Simulation summary

| compound | space group | case | functional | remark | result |
|---|---|---|---|---|---|
| NiPt$_{2}$Te$_{6}$ | P$\bar{3}$1m | - | AM05 | - | formation energy from the elements -0.21 eV atom⁻¹ |
| Os$_{2}$SiGe | P2$_{1}$ | - | SevenNet-0 (machine-learned potential) | - | aggregate shear-wave velocity V$_{S}$ 1.681 km s⁻¹; Debye temperature from elastic wave velocities 234.0 K |
| Zr$_{2}$N$_{2}$O | I4/mmm | neutral native N interstitial, supercell size: 25 atoms | r²SCAN | - | net spin magnetization integrated over the cell 1 Bohr magnetons; highest spin moment of any atom 0.358 Bohr magnetons |
| GaAlCuAgSe$_{4}$ | Pm | - | TASK | - | computed bandgap energy 0.84 eV |
| Pd$_{3}$V$_{2}$ | P2$_{1}$/m | - | r²SCAN | - | DOS within ~0.4 eV of E$_{F}$ 1.203 states/eV per atom |
| Pd4Au5 | I4/mmm | (100) surface, 17.0 Å film | HSE03 | - | computed bandgap energy 0.00 eV |
| VNa$_{3}$F$_{6}$ | P2$_{1}$/c | - | HSE06 | doubtful | computed maximum gap around the Fermi energy 3.715 eV |
| Cs2BaCd2Se4 | C2/m | S substituting for Se (3-fold site), 1 in 12 | AM05 | doubtful: it includes the strain energy of another functional's geometry | substitution energy E$_{sub}$ 0.13 eV |
| Al$_{7}$As$_{5}$Sb$_{2}$ | Imm2 | Ge replacing As (site 2 of 3), x_Ge = 10% | vdW-DF | - | computed maximum gap around the Fermi energy 0.987 eV; computed energy separation between the highest filled and lowest empty states 0.000 eV |
| ZnAgAu$_{2}$(110) surface | P4/mmm | 6.3 Å slab | r²SCAN | - | E$_{surf}$ 0.97 J/m^2 |
| CdBe$_{4}$Te$_{5}$(100) surface | I$\bar{4}$m2 | 6.1 Å slab | r²SCAN | - | ionization potential (IP) 5.05 eV |
| MnC2N2S2 | P-1 | neutral N-on-C antisite defect, vs. pure elements, 28 atoms/cell | LDA | doubtful: it includes the strain energy of another functional's geometry | energy of formation -0.79 eV |
| Ca2AgAl7 | C222 | Cd substituting for Al (site 4 of 5), 1 in 21 | LDA | doubtful: it includes the strain energy of another functional's geometry | substitution energy E$_{sub}$ -0.03 eV |
| AuMg$_{2}$Ba | R3m | - | r²SCAN | - | formation energy from the elements -0.41 eV atom⁻¹ |
| GaNaCl$_{4}$ | P2$_{1}$2$_{1}$2$_{1}$ | - | GGA-PBEsol | - | formation energy from the elements -1.44 eV atom⁻¹ |
| Ir$_{5}$Ti(100) surface | Cmmm | 7.6 Å slab | r²SCAN | - | ⟨d$_{NN}$⟩ 2.618 angstrom; vertical distance between the film's topmost and bottommost nuclei 5.707 angstrom; smallest interatomic separation 2.602 angstrom |